Calculated properties

crystal & symmetry & system & theory & remark & result & lab value \\
\hline
tetragonal ordered Sn$_{0.75}$Ge$_{0.25}$O$_{2}$ & P$\bar{4}$m2 & under an applied pressure of 2.5 GPa & SevenNet-l3i5 (machine-learned potential) & - & volume 13.2 Å³ per atom & - \\
orthorhombic C$_{4}$CaY & Cmmm & - & WC & - & density of states within about 0.2 eV of the Fermi level 0.151 states/eV per atom & - \\
hexagonal Mo$_{2}$Se$_{2}$Te$_{4}$W & P$\bar{6}$m2 & - & DFT-r2SCAN & doubtful: it includes the strain energy of another functional's geometry & formation energy -0.37 eV per atom & - \\
cubic BeCuP & F$\bar{4}$3m & - & DFT-HSE06 & - & density 4.497 g/cm³; mean distance to the nearest neighbour 2.316 Å; lattice constant a 5.347 Å; mean distance from the Be site to its 4 nearest neighbours 2.316 Å & - \\
α-hafnium metal & - & ε$_{biax}$ = -1% in the (10$\bar{1}$0) plane & DFT-r2SCAN & - & lattice constant c 4.989 Å; density 13.44 g/cm³; mean distance to the nearest neighbour 3.097 Å; shortest distance from Hf to its first shell of neighbours 3.097 Å; longest distance from Hf to its first shell of neighbours 3.208 Å; strain normal to the (10-10) plane 0.722 % & unstrained Hf (hcp, P63/mmc): density 13.3 g/cm³ (298 K); unstrained Hf (α, hcp, P63/mmc): a = 3.195, c = 5.051 Å \\
tetragonal CGe$_{4}$Sn & I$\bar{4}$m2 & ε$_{biax}$ = -0.75% in the (001) plane & DFT-r2SCAN & - & lattice constant a 3.817 Å; lattice constant c 16.84 Å; density 5.704 g/cm³; mean distance to the nearest neighbour 2.316 Å; shortest distance from C to its first shell of neighbours 2.178 Å; longest distance from C to its first shell of neighbours 2.178 Å & - \\
monoclinic AlB$_{2}$Ga$_{2}$Sb$_{5}$ & Cm & - & r2SCAN+D3(BJ) & - & formation energy 0.11 eV per atom & - \\
monoclinic MgSnO$_{3}$ (magnesium metastannate) & P2$_{1}$/m & - & rVV10 & - & theoretical smallest direct gap 1.365 eV & - \\
tetragonal Ni$_{2}$PdPt & P4/mmm & - & EAM (force field) & without LO-TO splitting & highest zone-center phonon 258 cm⁻¹ & - \\
wurtzite CdO & P63mc & - & SOGGA & - & lowest optical phonon at the zone centre (negative if imaginary) 54.40 cm⁻¹ & - \\
HgIn4Bi4Se & R3m & - & DFT-PBEsol & - & volume 36.2 Å³ per atom & - \\
tetragonal Al$_{2}$GaHf & I4/mmm & - & DFT-r2SCAN & - & volume 17.0 Å³ per atom & - \\
trigonal Al$_{3}$FePd$_{2}$ & P$\bar{3}$m1 & - & MACE-MPA-0 (machine-learned potential) & not the ground state & formation energy -0.67 eV per atom & - \\
orthorhombic Nb$_{3}$W$_{2}$ & Fmmm & - & r2SCAN+rVV10+SOC & - & volume 16.9 Å³ per atom & - \\
tetragonal AlLa$_{2}$NSr & P4/mmm & - & OFR2 & - & density of states within about 0.2 eV of the Fermi level 0.621 states/eV per atom & - \\
tetragonal CoNi$_{3}$O$_{4}$Te$_{4}$ & I4mm & - & DFT-PBEsol & - & density of states within about 0.4 eV of the Fermi level 0.717 states/eV per atom; spin polarisation near the Fermi level 0.54 %; largest spin moment on one atom 0.626 μB & - \\
Sr2IrH5 & I4mm & +2.4% uniaxial strain along [001] & PBEsol+D3(BJ) & - & lowest optical phonon at the zone centre (negative if imaginary) 119.2 cm⁻¹ & - \\
tetragonal AgF$_{8}$ScSr$_{2}$ & I4/mmm & - & DFT-PBEsol & without LO-TO splitting & highest zone-center phonon 427 cm⁻¹ & - \\
rhombohedral BiCa$_{2}$I & R$\bar{3}$m & - & DFT-HSE06 & - & theoretical band gap 1.71 eV & - \\
rhombohedral Au$_{3}$Pt$_{2}$ & R$\bar{3}$m & ε$_{biax}$ = -1% in the (0001) plane & EAM (force field) & - & volume 17.2 Å³ per atom & - \\
tetragonal Na$_{3}$O$_{8}$V & I$\bar{4}$2m & - & mTASK & doubtful & electron effective mass 4.85 electron masses & - \\
rock-salt LaS & Fm-3m & - & DFT-r2SCAN & - & density of states within about 0.4 eV of the Fermi level 0.528 states/eV per atom; highest zone-centre vibration of the computed cell 258.0 cm⁻¹ & - \\
cubic cadmium peroxide & Pa$\bar{3}$ & - & DFT-HSE06 & - & lowest optical phonon at the zone centre (negative if imaginary) 87.73 cm⁻¹ & - \\
trigonal barium silicide & - & ε$_{biax}$ = +1.5% in the (0001) plane & DFT-PBEsol & - & resistivity from phonons at 300 K (in the basal plane) 25.28 μΩ cm; resistivity from phonons at 300 K (along c) 51.50 μΩ cm; electron-phonon coupling constant λ 0.511; electrons' mean free path at 300 K 6.312 nm & - \\
trigonal S$_{2}$Se$_{5}$TeTi$_{4}$ & P3m1 & lattice fixed to that of Hf$_{4}$S$_{2}$Se$_{5}$Te & rVV10 & without LO-TO splitting & highest zone-center phonon 273 cm⁻¹ & - \\
CuAlTe2 & I-42d & - & mBEEF & - & theoretical band gap 1.69 eV & band gap 2.06 eV \\
orthorhombic GaSb$_{3}$SnZn & Imm2 & - & r2SCAN+SOC & doubtful & density of states within about 0.4 eV of the Fermi level 0.064 states/eV per atom & - \\
orthorhombic Cu$_{2}$GeSSe$_{2}$ & Imm2 & - & optB88-vdW & doubtful: it includes the strain energy of another functional's geometry & formation energy -0.28 eV per atom & - \\
trigonal Co$_{2}$Ge$_{2}$LaZr & P$\bar{3}$m1 & - & DFT-PBEsol & - & volume 17.8 Å³ per atom & - \\
orthorhombic F$_{5}$InSn & Immm & - & DFT-HSE06 & - & theoretical band gap 3.07 eV & - \\
trigonal Bi$_{4}$Sb$_{2}$Se$_{3}$ & P$\bar{3}$m1 & - & r2SCAN+D3(BJ) & - & formation energy -0.19 eV per atom & - \\
triclinic MgSSeZn & P1 & - & DFT-HSE06 & - & lowest optical phonon at the zone centre (negative if imaginary) 61.45 cm⁻¹ & - \\